tetragonal Pt5HgP [P4/mmm], Au at the Pt position (12-fold site), substituted fraction x = 1/20 | DFT-PBEsol | substitution energy: 0.01 eV
tetragonal ordered MgSe0.25Te0.75 [P-4m2], Cl at the Se position, substituted fraction x = 1/4 | PBEsol+D3(BJ) | substitution energy: 0.75 eV
orthorhombic HfZrN [Pmn21], Nb at the Zr position, substituted fraction x = 1/8 | DFT-PBEsol | substitution energy: 0.53 eV
TaSiAs [P4/nmm], Ge substituting for Si, 1 in 8 | DFT-PBE (remark: doubtful: it includes the strain energy of another functional's geometry) | substitution energy: 0.55 eV
Mg2TiGeO6 [R3], F substituting for O (site 2 of 2), 1 in 24 | PW91 (remark: doubtful: it includes the strain energy of another functional's geometry) | substitution energy: 0.18 eV
6R-CaSi2 [R-3m], Ga substituting for Si (site 1 of 2), 1 in 16 | RPBE (remark: doubtful: it includes the strain energy of another functional's geometry) | substitution energy: -0.09 eV
Ga3AlAs4 [Amm2], Be substituting for Al, 1 in 4 | DFT (r2SCAN) (remark: doubtful: it includes the strain energy of another functional's geometry) | substitution energy: 1.19 eV
rhombohedral ordered GeTe0.25Se0.75 [R3m], Bi at the Te position, substituted fraction x = 1/4 | WC (remark: doubtful: it includes the strain energy of another functional's geometry) | substitution energy: 1.07 eV
trigonal Se [P3221], Cl substituting for Se, 1 in 27 | DFT (LDA) (remark: doubtful: it includes the strain energy of another functional's geometry) | substitution energy: 0.02 eV
tetragonal Sr2TiRuO6 [P4/mmm], H at the O position (next to 2 Ru), substituted fraction x = 1/24 | DFT (r2SCAN) | substitution energy: 3.24 eV
trigonal ordered In0.5Ga0.5N [P3m1], O at the N position (next to 1 Ga and 3 In), 1 in every 18, with +1% equibiaxial strain parallel to (0001) in the ordered crystal's frame | DFT-PBE (remark: doubtful: it includes the strain energy of another functional's geometry) | substitution energy: -2.27 eV
phenacite-type Ge3N4, C at the N position (site 1 of 2), substituted fraction x = 1/16 | DFT-PBEsol (remark: doubtful) | substitution energy: 2.92 eV
cinnabar (HgS) [P3221], Sb at the S position, substituted fraction x = 1/12 | DFT (r2SCAN) | substitution energy: 1.34 eV
hexagonal NbZrN2 [P-6m2], C at the N position, substituted fraction x = 1/18 | MACE-MPA-0 (machine-learned potential) | substitution energy: 1.49 eV
monoclinic LiCu3Al4O8 [C2], Pb at the Al position (site 1 of 3), substituted fraction x = 1/8 | MACE-MPA-0 (machine-learned potential) | substitution energy: 5.18 eV
cubic LuH2, Ta at the Lu position, substituted fraction x = 1/8 | DFT (r2SCAN) | substitution energy: 2.11 eV
monoclinic Ge2SiN4 [Pm], In at the Ge position (site 3 of 4), substituted fraction x = 1/12 | SevenNet-0 (machine-learned potential) | substitution energy: 2.27 eV
2H-MoS2 [P63/mmc], Fe substituting for Mo, 1 in 8 | DFT-PBE (remark: doubtful: it includes the strain energy of another functional's geometry) | substitution energy: 2.84 eV
monoclinic InAlPAs [Pm], Mg at the In position (site 2 of 3), substituted fraction x = 1/6 | DFT-PBEsol | substitution energy: 0.11 eV
hafnon (HfSiO4), Y at the Hf position, substituted fraction x = 1/6 | PET-OMat-S (machine-learned potential) | substitution energy: 2.12 eV
KO3Br [R3m], Na substituting for K, 1 in 7 | r2SCAN+D3(BJ) (remark: doubtful: it includes the strain energy of another functional's geometry) | substitution energy: 0.67 eV
orthorhombic GaAl2P3 [C222], Ge at the Al position (site 1 of 3), substituted fraction x = 1/8 | revPBE+D3(BJ) (remark: doubtful: it includes the strain energy of another functional's geometry) | substitution energy: 1.82 eV
Pd2Si [P31m], Bi substituting for Si (site 2 of 2), 1 in 9 | MACE-MPA-0 (machine-learned potential) | substitution energy: 2.95 eV
β-LiAl [Fd-3m], Ag substituting for Li, 1 in 16 | r2SCAN+D4 | substitution energy: 0.52 eV